Calculated properties

Task: estimate the r²SCAN+rVV10 result for trigonal InCuSe2 (P3m1) (at a temperature of 300 K).
Answer: cubic anharmonic force as a percentage of the harmonic force at classical thermal displacements 24, four-phonon share of heat-carrying phonon scattering in per cent 23 and Wigner coherence term as a percentage of total κL 2